Simulation summary

According to r²SCAN on HSE06 geometries, C on B's site next to C on B's site in h-BN (P63/mmc) (at the measured lattice, charge +1, spin 1/2, about C2v symmetry, nucleus: B with 3 N at 1.43 to 1.47 Å, 2.51 Å from the atom with the most spin, mean of 2 alike) (remark: in a test radical the isotropic part was over 25% off the all-electron value) has an a_iso(¹¹B) of 0.03 MHz and an axial part b of the boron-11 hyperfine tensor (where A∥ = a + 2b) of -0.95 MHz.

According to PBEsol on HSE06 geometries, boron incorporated on the magnesium sublattice complexed with lithium incorporated on the magnesium sublattice (B_Mg–Li_Mg) in B1 magnesium oxide (charge +1, spin 1/2, about Cs symmetry, nucleus: B with 3 O at 1.39 to 1.42 Å, 2 Mg at 2.41 Å and 1 Li at 2.44 Å, part of the defect, 2.79 Å from the atom with the most spin) (remark: HSE06, which gave the structure, may spread the hole too far) has an a_iso(¹¹B) of -0.41 MHz, an axial part b of the boron-11 hyperfine tensor (where A∥ = a + 2b) of 0.47 MHz, a ¹¹B nuclear quadrupole coupling eQV_zz/h of 3.15 MHz and a local spin population from Voronoi analysis of -0.001 electrons.